Formula; Space group; Method; Result
OsO2Cl; No. 123; DFT-PBEsol; "ρ 6.33 g/cm3; D(E_F) 0.40 per eV per atom"
BaCd3O4; I-42m; r2SCAN+rVV10; "ρ 6.93 g/cm3; E_hull (compound itself excluded from the hull) 109 meV per atom; cohesive energy 3.81 eV/atom"
BiScF6; No. 148; DFT-r2SCAN; "ρ 4.35 g/cm3; E_hull (compound itself excluded from the hull) 60 meV per atom; cohesive energy 4.82 eV/atom"
LiZn2; No. 227; DFT-r2SCAN; "ρ 4.97 g/cm3; E_hull (compound itself excluded from the hull) 16 meV per atom; cohesive energy 1.69 eV/atom; D(E_F) 0.27 per eV per atom"
ThCr2Si2-type YIr2Si2; -; DFT-r2SCAN; "ρ 10.73 g/cm3; cohesive energy 6.72 eV/atom; D(E_F) 0.351 per eV per atom"
YInTe2; No. 166; r2SCAN+rVV10; "ρ 5.73 g/cm3; cohesive energy 4.14 eV/atom; D(E_F) 0.016 per eV per atom"
BaSbO3; No. 225; r2SCAN+rVV10; "ρ 6.74 g/cm3; E_hull (compound itself excluded from the hull) 39 meV per atom; cohesive energy 4.99 eV/atom"
Li2InAl; No. 216; DFT-r2SCAN; "ρ 3.65 g/cm3; cohesive energy 2.56 eV/atom; D(E_F) 0.134 per eV per atom"